Relaxed structures from a DFT study of interstitial Be at the threading screw (c-type) dislocation in AlN (P63mc)

They can include metastable forms and reference structures, such as a clean host or a free molecule. Learned potentials proposed many of the starting structures, and made any amorphous part.

The host after the guest has left (336 Al and 336 N atoms), relaxed in r2SCAN:
672
Lattice="17.0646 -18.8737 2.4891 20.2065 18.8737 -2.4891 0 0 9.9566" pbc="T T T"
N 14.283 11.661 -1.521
N 26.654 11.687 -1.422
N 17.393 11.665 -1.259
N 20.475 11.687 -1.168
N 23.565 11.695 -1.225
N 15.867 14.318 -1.161
Al 14.24 9.874 -0.967
N 18.933 14.394 -1.012
N 22.025 14.4 -1.004
Al 26.676 9.883 -0.893
Al 15.807 7.214 -0.808
Al 25.114 7.194 -0.799
Al 18.908 7.181 -0.653
Al 22.013 7.185 -0.654
Al 17.364 9.871 -0.723
Al 23.568 9.888 -0.699
Al 15.814 12.522 -0.719
Al 25.13 12.579 -0.666
N 20.474 17.099 -0.718
Al 17.351 4.497 -0.577
Al 20.465 9.88 -0.638
Al 18.918 12.571 -0.557
Al 20.457 4.487 -0.52
Al 22.023 12.579 -0.542
Al 17.367 15.248 -0.376
Al 20.474 15.268 -0.317
N 34.362 1.806 -0.167
N 4.916 4.505 -0.085
Al 1.809 0.882 0.139
Al 4.906 0.884 0.12
N 7.983 4.619 0.114
Al 14.111 -0.922 0.175
Al 35.966 0.876 0.212
N 9.341 2.081 0.188
N 32.841 4.502 0.232
Al 7.95 0.93 0.267
N 31.139 1.769 0.264
N 27.925 -2.235 0.401
Al 32.825 0.841 0.405
N 9.602 7.215 0.423
Al 6.459 3.598 0.502
N 11.071 -4.502 0.594
N 11.162 4.51 0.6
N 29.719 4.518 0.628
N 11.161 9.915 0.588
Al 29.657 -1.654 0.678
Al 11.07 1.508 0.678
N 29.8 -4.553 0.838
Al 12.668 -3.526 0.812
Al 7.982 6.354 0.826
N 12.712 7.214 0.784
N 28.188 7.204 0.832
Al 26.574 -6.4 0.932
Al 28.07 -3.923 0.926
N 28.101 1.847 0.923
Al 31.322 3.594 0.938
Al 9.452 3.777 0.898
N 14.259 9.912 0.934
N 12.878 1.967 1.031
N 26.593 4.536 1.008
N 26.637 9.885 1.006
N 7.99 -4.482 1.06
N 14.284 4.558 1.095
N 15.819 7.214 1.092
N 25.075 7.207 1.097
Al 11.137 -6.285 1.171
N 9.579 -1.729 1.232
Al 11.121 6.31 1.186
Al 29.779 6.301 1.245
N 18.903 7.181 1.246
N 21.99 7.192 1.247
N 17.368 9.896 1.174
N 23.544 9.903 1.201
N 15.817 12.598 1.173
N 25.099 12.6 1.235
Al 9.578 -8.991 1.303
N 31.466 -1.94 1.336
N 17.345 4.474 1.322
N 23.522 4.497 1.287
N 20.455 9.894 1.262
N 18.917 12.601 1.342
Al 29.756 -6.328 1.378
N 4.916 -4.474 1.366
Al 29.667 1.049 1.412
N 25.047 1.825 1.388
Al 28.183 3.66 1.417
N 20.438 4.474 1.382
Al 12.674 9.006 1.359
Al 28.226 8.989 1.44
N 22.007 12.602 1.357
Al 8.026 -6.298 1.548
Al 9.575 -3.612 1.513
N 6.442 -1.773 1.547
N 17.369 15.301 1.517
N 15.768 1.749 1.553
N 18.874 1.767 1.614
N 21.975 1.774 1.573
Al 12.707 3.685 1.56
Al 14.239 6.346 1.587
Al 26.655 6.322 1.571
Al 14.221 11.704 1.556
N 20.464 15.3 1.581
N 3.367 -1.771 1.709
Al 15.79 9.007 1.657
Al 25.108 8.992 1.692
Al 26.662 11.655 1.661
Al 31.362 -3.668 1.814
N 34.431 -1.775 1.786
N 23.41 -0.931 1.828
N 26.261 -0.814 1.805
Al 25.094 3.634 1.817
Al 17.338 6.294 1.808
Al 23.551 6.302 1.8
Al 18.902 8.982 1.816
Al 22.007 8.989 1.826
Al 17.353 11.68 1.816
Al 6.482 -3.608 1.931
N 17.285 -0.933 1.946
N 20.38 -0.929 1.893
Al 26.597 0.966 1.922
Al 15.774 3.605 1.898
Al 20.448 6.288 1.881
Al 20.46 11.68 1.909
Al 23.565 11.684 1.854
Al 15.781 14.379 1.885
N 1.803 0.921 2.04
N 4.909 0.931 2.026
Al 18.885 3.596 2.03
Al 21.994 3.598 2.003
Al 3.374 -3.602 2.111
N 14.086 -0.977 2.095
N 29.167 -0.684 2.096
N 7.957 0.947 2.134
N 35.956 0.921 2.11
Al 18.907 14.371 2.07
Al 22.018 14.375 2.075
N 18.862 -3.62 2.212
N 21.972 -3.628 2.204
Al 27.73 -1.817 2.177
Al 7.889 -0.88 2.241
Al 10.667 -0.695 2.217
Al 14.138 0.945 2.169
Al 23.533 0.906 2.183
N 25.085 -3.621 2.334
Al 17.314 0.906 2.294
Al 20.426 0.904 2.283
N 32.788 0.92 2.314
N 18.868 -14.382 2.362
N 20.424 -6.307 2.409
N 15.748 -3.622 2.362
Al 32.779 -1.004 2.44
Al 1.817 -0.912 2.432
Al 4.907 -0.911 2.367
N 10.989 1.02 2.45
N 6.477 3.623 2.408
Al 20.466 17.066 2.353
N 15.746 -14.384 2.466
N 17.315 -11.696 2.528
N 20.426 -11.685 2.497
N 18.871 -8.998 2.514
N 17.315 -6.307 2.47
N 23.542 -6.308 2.513
Al 35.979 -0.918 2.474
N 23.524 -11.646 2.62
N 15.766 -9.009 2.628
N 21.98 -8.984 2.551
Al 18.844 -1.788 2.607
Al 21.914 -1.791 2.57
Al 24.897 -1.779 2.563
N 14.203 -11.684 2.701
N 14.209 -6.341 2.677
N 12.637 -3.679 2.717
Al 15.731 -1.771 2.696
Al 3.357 1.78 2.712
N 8.028 6.332 2.725
N 25.103 -8.988 2.753
N 26.654 -6.29 2.833
Al 6.441 1.788 2.798
N 9.556 3.705 2.758
N 31.337 3.731 2.825
Al 17.321 -15.3 2.919
Al 20.425 -15.297 2.885
N 12.648 -8.993 2.879
Al 17.322 -4.486 2.935
Al 20.418 -4.488 2.862
Al 23.524 -4.484 2.933
N 28.155 -3.509 2.91
Al 34.404 1.751 2.88
N 11.088 -11.677 2.987
Al 4.909 4.484 2.99
Al 14.215 -15.304 3.096
Al 18.877 -12.602 3.052
Al 21.972 -12.588 3.097
Al 17.332 -9.905 3.146
Al 20.426 -9.891 3.109
Al 18.877 -7.191 3.052
Al 21.972 -7.18 3.079
N 11.089 -6.301 3.071
Al 9.498 1.861 3.063
N 11.161 6.287 3.086
N 29.748 6.328 3.143
Al 15.775 -12.603 3.155
Al 23.514 -9.868 3.234
N 9.541 -8.986 3.202
Al 15.789 -7.21 3.18
Al 14.241 -4.54 3.158
Al 7.979 4.529 3.245
Al 14.232 -9.896 3.325
Al 25.068 -7.186 3.288
N 29.775 -6.217 3.28
Al 26.612 -4.467 3.292
Al 12.722 -1.958 3.305
N 29.679 1.498 3.266
N 28.098 3.784 3.308
Al 32.921 4.547 3.304
N 12.713 8.982 3.259
N 28.198 9.002 3.34
Al 12.677 -12.586 3.391
N 7.964 -6.325 3.449
N 9.43 -3.719 3.382
Al 31.425 1.986 3.368
Al 26.638 -9.867 3.502
Al 12.683 -7.203 3.468
N 12.673 3.531 3.457
N 14.252 6.277 3.481
N 26.612 6.355 3.471
Al 9.568 7.2 3.493
N 14.278 11.68 3.45
Al 11.128 -9.892 3.612
Al 28.19 -7.161 3.65
N 15.815 8.978 3.555
N 25.087 9.006 3.592
N 26.645 11.677 3.562
Al 11.105 -4.514 3.661
N 31.335 -3.47 3.739
Al 29.466 -0.213 3.715
N 25.077 3.605 3.73
Al 11.079 4.505 3.697
Al 29.777 4.538 3.695
N 17.352 6.267 3.707
N 23.538 6.287 3.703
N 18.918 8.969 3.714
N 22.006 8.986 3.727
Al 11.128 9.898 3.669
N 17.391 11.664 3.71
Al 9.574 -7.207 3.829
N 6.438 -3.573 3.841
N 10.965 -1.363 3.803
N 26.634 0.931 3.824
N 15.788 3.563 3.789
N 20.451 6.269 3.781
N 20.472 11.688 3.809
N 23.561 11.702 3.753
N 15.874 14.346 3.77
Al 29.696 -4.396 3.888
N 18.888 3.569 3.929
N 21.988 3.57 3.904
Al 12.667 7.195 3.873
Al 28.222 7.213 3.907
N 3.35 -3.571 4.011
Al 28.074 2.109 4.035
Al 14.234 9.882 4.012
N 18.936 14.39 3.97
N 22.029 14.403 3.975
N 7.908 -0.863 4.087
N 14.128 0.865 4.083
N 23.544 0.871 4.096
Al 14.203 4.489 4.149
Al 26.617 4.605 4.122
Al 26.668 9.882 4.09
Al 7.977 -4.593 4.178
Al 9.292 -2.053 4.211
N 17.309 0.874 4.188
N 20.429 0.874 4.184
Al 12.464 1.767 4.244
Al 15.783 7.187 4.168
Al 25.093 7.225 4.184
Al 15.823 12.538 4.238
N 1.806 -0.879 4.329
N 4.889 -0.876 4.266
Al 18.895 7.178 4.323
Al 21.999 7.193 4.326
Al 17.356 9.866 4.25
Al 20.458 9.881 4.34
Al 23.56 9.898 4.281
Al 25.129 12.584 4.312
N 20.497 17.102 4.252
Al 4.914 -4.502 4.445
N 25.013 -1.843 4.434
N 32.827 -0.867 4.377
N 35.977 -0.873 4.364
Al 17.32 4.489 4.398
Al 23.541 4.51 4.37
Al 18.917 12.568 4.422
Al 22.021 12.583 4.436
N 18.873 -1.82 4.505
N 21.956 -1.826 4.472
Al 25.086 1.859 4.493
Al 20.441 4.489 4.459
N 15.798 -1.828 4.591
N 3.376 1.806 4.612
Al 15.712 1.801 4.575
Al 21.993 1.801 4.647
Al 17.38 15.26 4.591
Al 6.442 -1.807 4.687
N 6.519 1.809 4.698
Al 18.869 1.802 4.683
Al 20.481 15.27 4.656
N 17.317 -15.27 4.819
N 20.429 -15.266 4.786
N 17.327 -4.515 4.834
N 20.435 -4.511 4.762
N 23.572 -4.509 4.837
Al 3.36 -1.808 4.794
Al 34.418 -1.808 4.812
Al 26.369 -0.697 4.815
N 34.402 1.808 4.785
Al 31.347 -1.822 4.917
N 9.701 1.859 4.921
N 4.936 4.493 4.892
N 14.202 -15.274 4.994
N 18.878 -12.585 4.952
N 21.988 -12.573 4.998
N 17.329 -9.905 5.046
N 20.436 -9.889 5.01
N 18.881 -7.204 4.952
N 21.995 -7.192 4.98
Al 17.34 -0.886 5.02
Al 20.42 -0.889 4.981
Al 23.485 -0.887 4.952
N 15.764 -12.586 5.056
N 23.544 -9.875 5.131
N 15.788 -7.234 5.079
N 14.267 -4.619 5.053
N 12.916 -2.077 5.137
Al 1.818 0.882 5.118
Al 4.937 0.881 5.108
N 8.058 4.516 5.135
Al 17.315 -17.098 5.239
N 14.215 -9.883 5.224
N 25.113 -7.198 5.182
N 26.733 -4.493 5.197
Al 14.307 -0.926 5.204
Al 8.131 0.924 5.197
Al 35.979 0.879 5.194
N 31.384 1.944 5.234
N 32.874 4.55 5.207
N 12.667 -12.537 5.287
Al 18.886 -3.585 5.291
Al 21.987 -3.591 5.279
Al 18.877 -14.4 5.44
N 26.674 -9.878 5.399
N 12.654 -7.207 5.37
Al 15.792 -3.598 5.428
Al 25.096 -3.584 5.445
N 29.721 -0.719 5.362
Al 32.89 0.898 5.408
N 9.612 7.195 5.391
Al 15.777 -14.404 5.542
N 11.099 -9.881 5.512
N 28.245 -7.182 5.548
Al 17.34 -6.292 5.545
Al 20.431 -6.284 5.489
Al 6.48 3.58 5.496
Al 17.334 -11.704 5.607
Al 20.426 -11.692 5.575
Al 18.882 -8.992 5.592
Al 21.975 -8.978 5.632
Al 23.532 -6.281 5.6
N 11.094 -4.504 5.558
Al 11.192 -1.494 5.648
N 11.181 4.504 5.59
N 29.742 4.52 5.606
N 11.161 9.882 5.566
Al 23.514 -11.67 5.707
Al 15.798 -9.007 5.709
N 9.545 -7.197 5.729
Al 14.245 -11.675 5.78
Al 25.079 -8.988 5.829
Al 14.272 -6.35 5.771
N 29.842 -4.461 5.785
Al 12.804 -3.773 5.844
Al 9.582 3.532 5.817
Al 8.019 6.294 5.795
N 12.71 7.191 5.77
N 28.192 7.213 5.808
Al 26.625 -6.306 5.908
Al 29.775 1.211 5.925
N 28.079 1.942 5.861
N 14.275 9.87 5.91
Al 12.685 -8.994 5.958
N 9.384 -1.958 6.022
Al 31.378 3.663 5.966
N 14.273 4.486 6.032
N 26.613 4.549 6.02
N 26.65 9.905 5.989
Al 11.135 -11.671 6.069
Al 11.136 -6.301 6.136
N 7.977 -4.548 6.081
N 15.818 7.181 6.064
N 25.081 7.214 6.082
N 17.384 9.859 6.148
N 15.874 12.514 6.136
Al 28.184 -3.823 6.238
N 12.69 1.74 6.189
Al 11.117 6.286 6.176
Al 29.782 6.306 6.216
N 18.911 7.168 6.224
N 21.999 7.184 6.227
N 20.464 9.886 6.24
N 23.551 9.906 6.181
N 25.114 12.61 6.211
Al 9.581 -8.989 6.28
N 4.915 -4.467 6.344
N 17.35 4.471 6.3
N 23.543 4.479 6.269
Al 12.679 8.985 6.335
N 18.935 12.583 6.322
N 22.02 12.601 6.336
Al 29.761 -6.288 6.36
N 25.113 1.77 6.388
N 20.451 4.466 6.36
Al 28.233 8.998 6.42
Al 9.554 -3.677 6.539
N 15.819 1.773 6.478
N 22.007 1.757 6.548
Al 12.684 3.62 6.487
Al 28.201 3.671 6.461
Al 14.235 6.297 6.541
Al 14.256 11.653 6.529
N 17.403 15.279 6.499
Al 8.021 -6.338 6.552
N 6.492 -1.743 6.582
N 26.635 -0.939 6.563
N 18.9 1.764 6.585
Al 26.661 6.334 6.564
Al 15.799 8.976 6.63
Al 26.688 11.688 6.64
N 20.49 15.296 6.555
N 3.385 -1.766 6.694
N 34.509 -1.773 6.708
Al 25.118 9.002 6.674
N 31.563 -1.866 6.751
N 23.554 -0.954 6.838
Al 25.119 3.602 6.811
Al 17.344 6.286 6.786
Al 23.562 6.292 6.781
Al 18.916 8.965 6.794
Al 22.017 8.984 6.804
Al 17.386 11.632 6.796
Al 23.581 11.688 6.831
Al 31.401 -3.697 6.864
Al 6.489 -3.602 6.91
N 17.343 -0.934 6.925
N 20.44 -0.935 6.878
Al 26.713 0.865 6.93
Al 15.783 3.606 6.876
Al 20.457 6.28 6.86
Al 20.478 11.672 6.888
Al 15.881 14.244 6.896
N 1.819 0.923 7.019
N 4.947 0.933 7.003
Al 18.895 3.593 7.006
Al 22.009 3.587 6.983
Al 18.942 14.357 7.043
N 17.315 -17.069 7.141
Al 3.38 -3.599 7.093
N 14.306 -0.938 7.068
N 35.969 0.925 7.099
N 8.156 0.98 7.117
Al 22.041 14.373 7.052
N 18.884 -3.622 7.191
N 21.997 -3.635 7.175
Al 8.126 -0.944 7.185
Al 11.566 0.734 7.169
Al 14.36 0.889 7.178
Al 23.573 0.892 7.184
N 18.877 -14.384 7.341
N 25.128 -3.659 7.32
N 15.775 -3.625 7.333
Al 4.947 -0.908 7.349
Al 29.998 -0.898 7.337
Al 17.356 0.906 7.267
Al 20.454 0.9 7.264
N 32.858 0.932 7.29
Al 20.514 17.058 7.339
N 15.758 -14.379 7.443
N 17.325 -6.311 7.446
N 20.431 -6.311 7.389
N 11.284 -0.985 7.402
Al 1.839 -0.91 7.41
N 6.495 3.618 7.392
N 17.321 -11.695 7.507
N 20.434 -11.691 7.476
N 18.876 -9.001 7.493
N 21.985 -8.997 7.531
N 23.544 -6.317 7.496
Al 25.182 -1.78 7.515
Al 33.03 -0.907 7.469
Al 36.026 -0.917 7.454
N 23.544 -11.685 7.602
N 15.772 -9.003 7.609
Al 18.89 -1.79 7.59
Al 21.996 -1.799 7.552
N 14.215 -11.668 7.681
N 25.097 -9.02 7.722
N 14.227 -6.328 7.671
N 12.699 -3.695 7.702
Al 15.812 -1.788 7.718
N 29.722 0.99 7.731
Al 3.379 1.78 7.686
Al 6.509 1.769 7.733
N 9.61 3.685 7.722
N 8.037 6.336 7.688
N 26.637 -6.372 7.787
Al 20.436 -4.488 7.841
Al 17.329 -15.3 7.898
Al 20.436 -15.3 7.863
N 12.652 -8.985 7.858
Al 17.339 -4.491 7.91
Al 23.546 -4.483 7.918
Al 34.416 1.774 7.886
N 31.309 3.603 7.864
Al 18.881 -12.604 8.031
N 11.097 -11.665 7.971
Al 18.883 -7.194 8.031
N 11.096 -6.276 8.038
N 28.258 -3.848 7.993
Al 12.761 -1.849 8.001
Al 4.918 4.474 7.972
Al 14.228 -15.295 8.067
Al 15.78 -12.599 8.134
Al 21.979 -12.602 8.078
Al 17.335 -9.904 8.126
Al 20.428 -9.897 8.089
Al 21.975 -7.188 8.059
N 11.164 6.302 8.077
N 29.742 6.282 8.117
Al 23.519 -9.899 8.208
N 9.546 -8.968 8.181
Al 15.799 -7.207 8.168
Al 14.273 -4.524 8.185
Al 8.005 4.538 8.174
N 12.716 8.984 8.236
Al 14.236 -9.887 8.307
Al 25.061 -7.224 8.261
N 29.818 -6.333 8.254
Al 26.628 -4.561 8.295
Al 31.281 1.758 8.274
Al 9.52 1.961 8.309
N 28.181 3.559 8.349
Al 32.895 4.486 8.296
N 28.201 8.985 8.318
Al 12.692 -12.564 8.377
Al 12.687 -7.193 8.442
N 8.007 -6.267 8.446
N 9.588 -3.516 8.436
N 12.823 3.726 8.358
N 14.292 6.329 8.443
Al 26.635 -9.89 8.476
N 26.642 6.289 8.457
Al 9.568 7.196 8.477
N 15.829 8.99 8.533
Al 11.131 -9.882 8.594
Al 28.192 -7.194 8.62
N 25.1 8.989 8.57
Al 11.125 9.879 8.642
Al 11.181 -4.495 8.657
N 31.468 -3.796 8.704
N 25.095 3.548 8.703
Al 11.148 4.513 8.655
Al 29.779 4.487 8.691
N 17.366 6.274 8.689
N 23.551 6.269 8.679
N 18.924 8.97 8.696
N 22.012 8.98 8.704
Al 9.592 -7.188 8.82
N 6.472 -3.558 8.801
N 26.671 0.75 8.837
N 11.281 1.376 8.777
N 15.818 3.575 8.786
N 20.461 6.267 8.76
Al 12.683 7.204 8.839
Al 29.769 -4.531 8.879
N 18.907 3.567 8.905
N 22 3.562 8.882
Al 28.227 7.19 8.89
N 3.375 -3.571 8.991
N 30.1 -1.246 9.032
N 14.338 0.867 9.028
Al 28.302 1.73 8.954
Al 8.063 -4.483 9.134
N 8.139 -0.862 9.099
N 23.552 0.855 9.08
Al 26.664 4.496 9.08
Al 14.283 4.592 9.148
Al 9.815 -1.759 9.25
N 4.954 -0.874 9.241
N 17.362 0.872 9.167
N 20.448 0.87 9.163
Al 12.959 2.055 9.174
N 1.844 -0.88 9.308
N 33.076 -0.857 9.324
Al 23.567 4.484 9.343
Al 4.949 -4.492 9.42
Al 31.66 -2.026 9.416
N 25.066 -1.877 9.415
N 21.961 -1.834 9.442
N 36.044 -0.883 9.354
Al 25.152 1.77 9.445
N 18.852 -1.819 9.488
Al 6.557 -1.799 9.599
N 15.719 -1.814 9.619
N 3.356 1.809 9.585
N 6.447 1.827 9.629
Al 15.816 1.806 9.613
Al 22.013 1.793 9.628
N 20.418 -4.51 9.741
Al 18.902 1.801 9.669
N 17.32 -15.267 9.797
N 20.437 -15.266 9.762
N 17.3 -4.508 9.813
N 23.531 -4.526 9.819
Al 3.407 -1.807 9.764
Al 34.522 -1.833 9.847
Al 26.64 -1.022 9.849
N 18.875 -12.584 9.931
N 18.867 -7.201 9.932
N 12.538 -1.859 9.857
Al 20.42 -0.895 9.95
Al 23.531 -0.912 9.886
N 14.205 -15.27 9.967
N 15.761 -12.584 10.034
N 21.987 -12.583 9.977
N 17.318 -9.898 10.026
N 20.427 -9.893 9.989
N 21.978 -7.201 9.958
Al 17.305 -0.885 10.008
N 23.529 -9.896 10.106
N 15.76 -7.208 10.065
N 14.185 -4.52 10.076
Al 17.327 -17.094 10.219
N 14.204 -9.89 10.206
N 25.067 -7.266 10.16
N 26.555 -4.711 10.163
N 12.652 -12.579 10.276
N 12.637 -7.202 10.339
Al 18.869 -3.585 10.268
Al 21.971 -3.59 10.256
Al 18.88 -14.4 10.418
N 26.666 -9.892 10.38
Al 15.766 -3.583 10.423
Al 25.072 -3.618 10.392
Al 15.776 -14.4 10.52
N 11.094 -9.893 10.492
N 28.225 -7.215 10.531
Al 17.325 -6.285 10.527
Al 20.421 -6.284 10.466
Al 17.329 -11.7 10.585
Al 20.425 -11.695 10.553
Al 18.875 -8.991 10.571
Al 21.968 -8.985 10.607
Al 23.519 -6.296 10.568
Al 23.514 -11.682 10.677
Al 15.782 -8.996 10.687
N 9.548 -7.193 10.716
Al 14.228 -6.298 10.742
Al 14.231 -11.69 10.76
Al 25.059 -9.022 10.808
Al 12.678 -8.991 10.936
Al 11.124 -11.691 11.045
N 17.304 -17.067 12.119
